DFT results

r²SCAN predicts that a vacancy of Ga next to a vacancy of Sb in zinc-blende GaSb in F-43m has an ε(0/2-) − Ev of 0.22 eV.
HSE predicts that Bi-site Sn in LuBiO3 in Pnma, no. 62 has an ε(+/-) − Ev of 2.14 eV and an Ec − ε(+/-) of 1.82 eV.
r²SCAN gives a complex of Te-site As and Te-site As in zinc-blende CdTe in F-43m, no. 216 (remark: a lower state of As_Te–As_Te(-1) may be missing) an ε(-/2-) − Ev of 0.43 eV.
HSE gives a Sn monovacancy in antiperovskite Ca3SnO in Pm-3m, no. 221 (remark: further charges may be stable) an ε(2+/+) − Ev of 0.36 eV, an Ec − ε(2+/+) of 0.01 eV, an ε(+/0) − Ev of 0.37 eV and an Ec − ε(+/0) of 0.00 eV.
r²SCAN with HSE06 band edges gives Ca-site Cr in ordered Sr0.8Ca0.2O in I4/m, no. 87 (remark: further charges may be stable) an ε(+/0) − Ev of 3.20 eV and an Ec − ε(+/0) of 1.69 eV.
HSE gives Ca-site Ce in CaAlO(BO3) in Ccc2, no. 37 (remark: further charges may be stable) an ε(2+/+) − Ev of 1.60 eV, an Ec − ε(2+/+) of 4.98 eV, an ε(+/0) − Ev of 6.25 eV and an Ec − ε(+/0) of 0.33 eV.
HSE gives O-site N in wolframite InTaO4 in P2/c, no. 13 (on the 4g position, fractional coordinates 0.29, 0.4, 0.06) an ε(3+/2+) − Ev of 1.05 eV, an Ec − ε(3+/2+) of 4.25 eV, an ε(0/-) − Ev of 2.21 eV and an Ec − ε(0/-) of 3.09 eV.
r²SCAN+rVV10 with HSE06 band edges gives Ag-site Sr in Ag2CdGeTeSe3 in Cm, no. 8 an ε(+/0) − Ev of 0.69 eV and an Ec − ε(+/0) of 0.01 eV.
r²SCAN+rVV10 with HSE06 band edges gives Cd-site Eu in ordered CdTe0.5Se0.5 in P-4m2, no. 115 an ε(+/0) − Ev of 0.21 eV and an Ec − ε(+/0) of 1.15 eV.
r²SCAN with HSE06 band edges gives O-site Cl in Y2ZnO4 in C2/m, no. 12 (Wyck. 4i, x/a = 0.3, y/b = 0, z/c = 0.93) an ε(+/-) − Ev of 2.81 eV and an Ec − ε(+/-) of 1.82 eV.
r²SCAN with HSE06 band edges predicts that a Ca self-interstitial in wollastonite-2M (CaSiO3) (remark: further charges may be stable) has an ε(2+/+) − Ev of 5.77 eV, an Ec − ε(2+/+) of 0.94 eV, an ε(+/0) − Ev of 6.03 eV and an Ec − ε(+/0) of 0.68 eV.
HSE predicts that Hf-site Ce in polar orthorhombic HfO2 in Pca21, no. 29 has an ε(0/-) − Ev of 3.39 eV and an Ec − ε(0/-) of 2.70 eV.
r²SCAN predicts that a complex of H in an interstitial position and substitutional S in diamond-cubic Ge in Fd-3m, no. 227 (remark: at or just beyond a band edge in HSE06) has an ε(+/-) − Ev of 0.54 eV.
HSE gives a Ti monovacancy in Lu2Ti4O11 in C2/c, no. 15 (Wyckoff position 8f (0.03, 0.48, 0.4)) an ε(2+/0) − Ev of 1.36 eV, an Ec − ε(2+/0) of 3.44 eV, an ε(0/-) − Ev of 1.77 eV, an Ec − ε(0/-) of 3.04 eV, an ε(-/2-) − Ev of 2.18 eV and an Ec − ε(-/2-) of 2.62 eV.
r²SCAN+rVV10 with HSE06 band edges predicts that Li on Cd's site in CdAl4Sb4S in R3m has an ε(0/-) − Ev of 0.05 eV and an Ec − ε(0/-) of 1.29 eV.
r²SCAN predicts that a complex of Si-site Mg and O-site F in quartz (SiO2) in P3221, no. 154 (remark: the host may rearrange around F_O–Mg_Si(+1)) has an ε(+/0) − Ev of 0.16 eV.